When VMo5Cr4 (space group P4/mmm, no. 123) is calculated with r2SCAN, the unscreened intraband plasma energy is 5.74 eV, the lowest bare plasma energy over all polarisations is 5.29 eV, the lowest plasmon energy ħω_pl is 11.05 eV, the α_s (opaque sample) is 35 %, the luminous transmittance of a 10 nm thick film is 12 % and the energy width ΔE of the hyperbolic window is 0.00 eV.

We ran r2SCAN on SrLa2YCo (space group P4/mmm, no. 123) and found that its unscreened intraband plasma energy is 2.81 eV, its lowest bare plasma energy over all polarisations is 2.70 eV, its lowest plasmon energy ħω_pl is 9.97 eV, its α_s (opaque sample) is 41 %, its luminous transmittance of a 10 nm thick film is 23 % and its energy width ΔE of the hyperbolic window is 0.00 eV.

When Zr6InAl (space group P4/mmm, no. 123) is calculated with r2SCAN, the unscreened intraband plasma energy is 3.38 eV, the lowest bare plasma energy over all polarisations is 3.29 eV, the lowest plasmon energy ħω_pl is 15.85 eV, the α_s (opaque sample) is 38 %, the luminous transmittance of a 10 nm thick film is 20 % and the energy width ΔE of the hyperbolic window is 0.00 eV.

We ran r2SCAN on Ta4GeC2As (space group P-6m2, no. 187) and found that its unscreened intraband plasma energy is 4.29 eV, its lowest bare plasma energy over all polarisations is 4.15 eV, its lowest plasmon energy ħω_pl is 22.08 eV, its quasi-static Q_LSPR (−ε_1/ε_2) at 633 nm is 0.09, its α_s (opaque sample) is 43 % and its luminous transmittance of a 10 nm thick film is 24 %.

We ran r2SCAN on SrPd4Pt2 (space group I4/mmm, no. 139) and found that its unscreened intraband plasma energy is 4.76 eV, its lowest bare plasma energy over all polarisations is 4.33 eV, its quasi-static Q_LSPR (−ε_1/ε_2) at 633 nm is 0.34, its α_s (opaque sample) is 37 %, its luminous transmittance of a 10 nm thick film is 29 % and its energy width ΔE of the hyperbolic window is 0.00 eV.

We ran r2SCAN on LaAuGa2 (space group Cmcm, no. 63) and found that its unscreened intraband plasma energy is 4.61 eV, its lowest bare plasma energy over all polarisations is 3.29 eV, its lowest plasmon energy ħω_pl is 12.88 eV, its quasi-static Q_LSPR (−ε_1/ε_2) at 633 nm is 0.02, its α_s (opaque sample) is 43 % and its luminous transmittance of a 10 nm thick film is 27 %.

When Cu4Zn2Ga3 (space group C2/m, no. 12) is calculated with r2SCAN, the unscreened intraband plasma energy is 7.18 eV, the lowest bare plasma energy over all polarisations is 6.13 eV, the lowest plasmon energy ħω_pl is 14.13 eV, the quasi-static Q_LSPR (−ε_1/ε_2) at 633 nm is 0.64, the α_s (opaque sample) is 25 % and the luminous transmittance of a 10 nm thick film is 22 %.

When Y2Co3Ge (space group P63/mmc, no. 194) is calculated with r2SCAN, the unscreened intraband plasma energy is 2.43 eV, the lowest bare plasma energy over all polarisations is 2.08 eV, the lowest plasmon energy ħω_pl is 15.49 eV, the quasi-static Q_LSPR (−ε_1/ε_2) at 633 nm is 0.03, the α_s (opaque sample) is 43 % and the luminous transmittance of a 10 nm thick film is 22 %.

When Y2Pt4SnSi3 (space group P-4m2, no. 115) is calculated with r2SCAN, the unscreened intraband plasma energy is 5.07 eV, the lowest bare plasma energy over all polarisations is 4.81 eV, the lowest plasmon energy ħω_pl is 17.28 eV, the α_s (opaque sample) is 45 %, the luminous transmittance of a 10 nm thick film is 32 % and the energy width ΔE of the hyperbolic window is 0.00 eV.

When TbSb2 (space group Cmce, no. 64) is calculated with r2SCAN+rVV10, the unscreened intraband plasma energy is 4.06 eV, the lowest bare plasma energy over all polarisations is 1.30 eV, the lowest plasmon energy ħω_pl is 15.56 eV, the α_s (opaque sample) is 45 %, the luminous transmittance of a 10 nm thick film is 34 % and the energy width ΔE of the hyperbolic window is 0.51 eV.

When HfNb2Al2 (space group P4/mbm) is calculated with r2SCAN, the unscreened intraband plasma energy is 4.09 eV, the lowest bare plasma energy over all polarisations is 2.54 eV, the lowest plasmon energy ħω_pl is 17.91 eV, the α_s (opaque sample) is 48 %, the luminous transmittance of a 10 nm thick film is 27 % and the energy width ΔE of the hyperbolic window is 0.00 eV.

When Rh2CrSi (space group I4/mmm, no. 139) is calculated with r2SCAN, the unscreened intraband plasma energy is 2.70 eV, the lowest bare plasma energy over all polarisations is 2.18 eV, the lowest plasmon energy ħω_pl is 17.41 eV, the α_s (opaque sample) is 42 %, the luminous transmittance of a 10 nm thick film is 10 % and the energy width ΔE of the hyperbolic window is 0.00 eV.

When Sc2Pt9Ag (space group P4/mmm, no. 123) is calculated with r2SCAN, the unscreened intraband plasma energy is 4.93 eV, the lowest bare plasma energy over all polarisations is 3.99 eV, the α_s (opaque sample) is 35 %, the luminous transmittance of a 10 nm thick film is 11 %, the energy width ΔE of the hyperbolic window is 0.00 eV and the average imaginary part of the interband relative permittivity (800–2500 nm) is 43.

We ran r2SCAN on CaIrIn4 (space group Cmcm, no. 63) and found that its unscreened intraband plasma energy is 4.61 eV, its lowest bare plasma energy over all polarisations is 3.87 eV, its lowest plasmon energy ħω_pl is 12.12 eV, its quasi-static Q_LSPR (−ε_1/ε_2) at 633 nm is 0.30, its α_s (opaque sample) is 34 % and its luminous transmittance of a 10 nm thick film is 24 %.

We ran r2SCAN on La3Cu4Zn7 (space group C2/m, no. 12) and found that its unscreened intraband plasma energy is 3.47 eV, its lowest bare plasma energy over all polarisations is 2.87 eV, its lowest plasmon energy ħω_pl is 12.56 eV, its quasi-static Q_LSPR (−ε_1/ε_2) at 633 nm is 0.54, its α_s (opaque sample) is 33 % and its luminous transmittance of a 10 nm thick film is 24 %.

When RhGa4Al (space group I4/mcm, no. 140) is calculated with r2SCAN, the unscreened intraband plasma energy is 4.16 eV, the lowest bare plasma energy over all polarisations is 3.58 eV, the lowest plasmon energy ħω_pl is 15.00 eV, the α_s (opaque sample) is 41 %, the luminous transmittance of a 10 nm thick film is 13 % and the energy width ΔE of the hyperbolic window is 0.00 eV.

We ran r2SCAN on Y2Pt3GaAl4 (space group P-4m2) and found that its unscreened intraband plasma energy is 4.93 eV, its lowest bare plasma energy over all polarisations is 3.04 eV, its lowest plasmon energy ħω_pl is 15.36 eV, its quasi-static Q_LSPR (−ε_1/ε_2) at 633 nm is 0.72, its α_s (opaque sample) is 36 % and its luminous transmittance of a 10 nm thick film is 35 %.

We ran r2SCAN+rVV10 on Ba2InO (space group Cmcm) and found that its unscreened intraband plasma energy is 2.54 eV, its lowest bare plasma energy over all polarisations is 0.89 eV, its lowest plasmon energy ħω_pl is 9.00 eV, its α_s (opaque sample) is 53 %, its luminous transmittance of a 10 nm thick film is 34 % and its energy width ΔE of the hyperbolic window is 0.25 eV.

When V2CoRh3 (space group Cmmm) is calculated with r2SCAN, the unscreened intraband plasma energy is 4.55 eV, the lowest bare plasma energy over all polarisations is 4.22 eV, the lowest plasmon energy ħω_pl is 10.25 eV, the quasi-static Q_LSPR (−ε_1/ε_2) at 633 nm is 0.13, the α_s (opaque sample) is 32 % and the luminous transmittance of a 10 nm thick film is 9 %.

We ran r2SCAN on HfAuGe2 (space group P4/nmm, no. 129) and found that its unscreened intraband plasma energy is 4.86 eV, its lowest bare plasma energy over all polarisations is 4.39 eV, its lowest plasmon energy ħω_pl is 15.08 eV, its quasi-static Q_LSPR (−ε_1/ε_2) at 633 nm is 0.18, its α_s (opaque sample) is 37 % and its luminous transmittance of a 10 nm thick film is 19 %.

We ran r2SCAN on Sc2AlSnC (space group P4/mmm, no. 123) and found that its unscreened intraband plasma energy is 4.21 eV, its lowest bare plasma energy over all polarisations is 4.12 eV, its lowest plasmon energy ħω_pl is 16.21 eV, its α_s (opaque sample) is 49 %, its luminous transmittance of a 10 nm thick film is 25 % and its energy width ΔE of the hyperbolic window is 0.00 eV.

When SrPdPtGa2 (space group P4/nmm, no. 129) is calculated with r2SCAN, the unscreened intraband plasma energy is 4.91 eV, the lowest bare plasma energy over all polarisations is 3.48 eV, the lowest plasmon energy ħω_pl is 12.09 eV, the quasi-static Q_LSPR (−ε_1/ε_2) at 633 nm is 1.2, the α_s (opaque sample) is 29 % and the luminous transmittance of a 10 nm thick film is 38 %.

We ran r2SCAN on Ba2Zn5In (space group Cmcm, no. 63) and found that its unscreened intraband plasma energy is 2.93 eV, its lowest bare plasma energy over all polarisations is 2.36 eV, its lowest plasmon energy ħω_pl is 10.14 eV, its quasi-static Q_LSPR (−ε_1/ε_2) at 633 nm is 0.77, its α_s (opaque sample) is 35 % and its luminous transmittance of a 10 nm thick film is 38 %.

When Rh4IrAl5 (space group P4/mmm, no. 123) is calculated with r2SCAN, the unscreened intraband plasma energy is 4.47 eV, the lowest bare plasma energy over all polarisations is 4.25 eV, the lowest plasmon energy ħω_pl is 20.05 eV, the α_s (opaque sample) is 48 %, the luminous transmittance of a 10 nm thick film is 33 % and the energy width ΔE of the hyperbolic window is 0.00 eV.